am-Ga₂O₃, Ga atom (bonded to 4 O; to 5 O without the defect; 3.44 Å from the defect) at an O vacancy holding two H (charge 0; as two H on metals; the missing O was bonded to 3 Ga; nearest metals Ga at 1.9 Å, Ga at 2.2 Å, Ga at 2.6 Å, Ga at 2.7 Å and Ga at 2.9 Å) / HSE06 on r²SCAN geometries (remark: such values missed their lab check; a learned potential made the glass) / ⁷¹Ga quadrupolar coupling constant C_Q: -9.2 MHz
amorphous GaZnO_x (Ga/Zn = 1/1), Ga atom (bonded to 5 O at 1.83 to 2.33 Å), defect-free, quenched sample 8 / LAK on r²SCAN geometries (remark: such values missed their lab check; a learned potential made the glass) / ⁷¹Ga quadrupolar coupling constant C_Q: 20.9 MHz
amorphous InGaO_x (In/Ga = 1/1), Ga atom (bonded to 5 O and 1 H; to 4 O without the defect; 1.97 Å from the defect) at an O vacancy with one H 2.1 Å away (charge -1; as H on metal; the missing O was bonded to 3 Ga; the metals nearest to the vacant site are Ga at 1.7 Å, In at 1.7 Å, Ga at 2.7 Å, Ga at 3.3 Å and Ga at 3.4 Å) / DFT (r2SCAN) (remark: such values missed their lab check; a learned potential made the glass; metals trap two of the electrons, and in HSE06 such forms are almost never as stable as charge +1; includes a lasting rearrangement of the glass) / ⁷¹Ga quadrupolar coupling constant C_Q: 7.3 MHz / ηQ: 0.82
amorphous GaZnO_x (Ga/Zn = 5/1), Ga atom (bonded to 4 O; 2.15 Å from the defect) at an O vacancy (charge 0; the missing O was bonded to 3 Ga; nearest metals Ga at 1.5 Å, Ga at 1.6 Å, Ga at 2.1 Å, Ga at 3.6 Å and Ga at 3.7 Å) / DFT (r2SCAN) (remark: such values missed their lab check; a learned potential made the glass) / ⁷¹Ga quadrupolar coupling constant C_Q: 39.1 MHz / ηQ: 0.32
amorphous InGaO_x (In/Ga = 1/5), Ga atom (bonded to 5 O; 3.85 Å from the defect) at interstitial H (charge -1; as a hydroxyl; nearest metals Ga at 2.6 Å, In at 2.7 Å, Ga at 2.8 Å, Ga at 3.1 Å and Ga at 3.2 Å) / LAK on r²SCAN geometries (remark: such values missed their lab check; a learned potential made the glass; metals trap two of the electrons, and in HSE06 such forms are almost never as stable as charge +1; includes a lasting rearrangement of the glass) / ⁷¹Ga quadrupolar coupling constant C_Q: 13.9 MHz
amorphous GaZnO_x (Ga/Zn = 2/1), Ga atom (bonded to 4 O; 2.26 Å from the defect) at an O vacancy holding two H (charge 0; as two H on metals; the missing O was bonded to 2 Ga and 1 Zn; nearest metals Ga at 2.0 Å, Zn at 2.0 Å, Ga at 2.3 Å, Ga at 3.2 Å and Ga at 3.2 Å) / DFT (r2SCAN) (remark: such values missed their lab check; a learned potential made the glass) / ⁷¹Ga quadrupolar coupling constant C_Q: 31.7 MHz / ηQ: 0.44
amorphous In-Ga-Zn oxide (In:Ga:Zn = 2:3:1), Ga atom (bonded to 4 O; 3.98 Å from the defect) at an O vacancy (charge 0; the missing O was bonded to 1 In and 2 Ga; nearest metals Ga at 1.5 Å, In at 1.9 Å, Ga at 2.4 Å, Ga at 3.3 Å and Ga at 3.7 Å) / DFT (r2SCAN) (remark: such values missed their lab check; a learned potential made the glass) / ⁷¹Ga quadrupolar coupling constant C_Q: 27.3 MHz / ηQ: 0.40
amorphous Ga-Zn oxide (Ga:Zn = 1:2), Ga atom (neighbours O at 1.82, 1.86 and 1.90 Å; H at 1.58 Å; nearest metal Ga at 2.96 Å; 1.58 Å from the defect) at an O vacancy holding one H (charge +1; as H on metal; the missing O was bonded to 1 Ga and 2 Zn; nearest metals Ga at 1.7 Å, Zn at 2.0 Å, Zn at 2.1 Å, Ga at 3.0 Å and Zn at 3.4 Å) / LAK on r²SCAN geometries (remark: such values missed their lab check; a learned potential made the glass) / ⁷¹Ga quadrupolar coupling constant C_Q: -16.8 MHz / ηQ: 0.88
amorphous In-Ga oxide (In:Ga = 2:1), Ga atom (with a share of the trapped electrons; neighbours O at 1.93, 1.93, 2.01 and 2.05 Å; nearest metal In at 2.86 Å; 1.86 Å from the defect) at an O vacancy (charge 0; the missing O was bonded to 1 In and 2 Ga; nearest metals In at 1.5 Å, Ga at 1.9 Å, In at 3.2 Å, Ga at 3.2 Å and Ga at 3.4 Å) / HSE06 on r²SCAN geometries (remark: such values missed their lab check; a learned potential made the glass; includes a lasting rearrangement of the glass) / ⁷¹Ga quadrupolar coupling constant C_Q: -12.4 MHz / ηQ: 0.51
amorphous mixed oxide of indium, gallium and zinc in the atomic proportions 1:3:2, Ga atom (bonded to 5 O; 3.73 Å from the defect) at an O vacancy (charge 0; the missing O was bonded to 1 In and 2 Ga; nearest metals Ga at 1.6 Å, Ga at 1.8 Å, In at 2.5 Å, Ga at 3.0 Å and Zn at 3.2 Å) / HSE06 on r²SCAN geometries (remark: such values missed their lab check; a learned potential made the glass) / ⁷¹Ga quadrupolar coupling constant C_Q: 6.5 MHz
amorphous mixed oxide of indium, gallium and zinc in the atomic proportions 1:4:1, Ga atom (with a share of the trapped electrons; neighbours O at 1.79, 1.99 and 2.15 Å; nearest metal In at 2.63 Å; 1.9 Å from the defect) at an O vacancy holding one H (charge -1; as H on metal; the missing O was bonded to 1 In and 2 Ga; nearest metals In at 1.7 Å, Ga at 1.9 Å, Ga at 1.9 Å, Ga at 3.2 Å and Ga at 3.6 Å) / LAK on r²SCAN geometries (remark: such values missed their lab check; a learned potential made the glass; metals trap two of the electrons, and in HSE06 such forms are almost never as stable as charge +1) / ⁷¹Ga quadrupolar coupling constant C_Q: -45.8 MHz / ηQ: 0.43
amorphous InGaO_x (In/Ga = 1/2), Ga atom (neighbours O at 1.85, 1.94, 2.05 and 2.05 Å; H at 1.72 Å; nearest metal Ga at 2.96 Å; 1.72 Å from the defect) at an O vacancy holding one H (charge +1; as H on metal; the missing O was bonded to 1 In and 2 Ga; nearest metals Ga at 1.9 Å, In at 2.3 Å, Ga at 2.5 Å, Ga at 2.8 Å and Ga at 3.5 Å) / DFT (r2SCAN) (remark: such values missed their lab check; a learned potential made the glass) / ⁷¹Ga quadrupolar coupling constant C_Q: 21.6 MHz / ηQ: 0.62
amorphous mixed oxide of indium, gallium and zinc in the atomic proportions 1:1:2, Ga atom (bonded to 4 O at 1.81 to 1.90 Å), defect-free, quenched sample 8 / LAK on r²SCAN geometries (remark: such values missed their lab check; a learned potential made the glass) / ⁷¹Ga quadrupolar coupling constant C_Q: -19.1 MHz
amorphous In-Ga-Zn oxide (In:Ga:Zn = 1:2:1), Ga atom (bonded to 4 O; 3.06 Å from the defect) at an O vacancy holding two H (charge 0; as two H on metals; the missing O was bonded to 1 In, 1 Ga and 1 Zn; nearest metals Zn at 1.8 Å, Ga at 2.1 Å, In at 2.6 Å, Ga at 3.1 Å and Ga at 3.2 Å) / LAK on r²SCAN geometries (remark: such values missed their lab check; a learned potential made the glass; the sign means little, as η is near 1) / ⁷¹Ga quadrupolar coupling constant C_Q: 18.9 MHz
InGaZnO₄ (amorphous, low density, 5.24 g/cm³), Ga atom (neighbours O at 1.81, 1.81, 1.86 and 1.88 Å; nearest metal Zn at 2.79 Å; 2.4 Å from the defect) at interstitial H (charge +1; as a hydroxyl; nearest metals Ga at 2.4 Å, In at 2.6 Å, Zn at 2.7 Å, Ga at 2.9 Å and Zn at 3.4 Å) / DFT (r2SCAN) (remark: such values missed their lab check; a learned potential made the glass) / ⁷¹Ga quadrupolar coupling constant C_Q: 9.9 MHz / ηQ: 0.85
amorphous mixed oxide of indium, gallium and zinc in the atomic proportions 4:1:1, Ga atom (with a share of the trapped electrons; neighbours O at 1.82, 1.84 and 1.95 Å; nearest metal In at 2.60 Å; 1.47 Å from the defect) at an O vacancy with one H 3.2 Å away (charge -1; as H on metal; the missing O was bonded to 2 In, 1 Ga and 1 Zn; the metals nearest to the vacant site are Ga at 1.5 Å, In at 1.9 Å, In at 2.1 Å, Ga at 3.7 Å and In at 3.8 Å) / HSE06 on r²SCAN geometries (remark: such values missed their lab check; a learned potential made the glass; it may ionize in a larger cell; metals trap two of the electrons, and in HSE06 such forms are almost never as stable as charge +1; includes a lasting rearrangement of the glass; the sign means little, as η is near 1) / ⁷¹Ga quadrupolar coupling constant C_Q: 20.5 MHz / ηQ: 1
amorphous mixed oxide of indium, gallium and zinc in the atomic proportions 3:2:1, Ga atom (bonded to 5 O; 3.35 Å from the defect) at an O vacancy holding one H (charge -1; as H on metal; the missing O was bonded to 2 In and 2 Ga; nearest metals Ga at 1.6 Å, Ga at 1.7 Å, In at 2.5 Å, In at 2.9 Å and In at 3.5 Å) / HSE06 on r²SCAN geometries (remark: such values missed their lab check; a learned potential made the glass; metals trap two of the electrons, and in HSE06 such forms are almost never as stable as charge +1; includes a lasting rearrangement of the glass) / ⁷¹Ga quadrupolar coupling constant C_Q: -22.4 MHz
amorphous mixed oxide of indium, gallium and zinc in the atomic proportions 1:3:6, Ga atom (bonded to 4 O; 3.86 Å from the defect) at an O vacancy holding one H (charge +1; as H on metal; the missing O was bonded to 4 Zn; nearest metals Zn at 2.0 Å, Zn at 2.0 Å, Zn at 2.9 Å, Zn at 2.9 Å and Zn at 3.3 Å) / HSE06 on r²SCAN geometries (remark: such values missed their lab check; a learned potential made the glass) / ⁷¹Ga quadrupolar coupling constant C_Q: -16.1 MHz